DFT results

formula  space group  method  magnetic moment [μB/atom]
Sn2Nb2O5  Immm, #71  r2SCAN+rVV10  0.00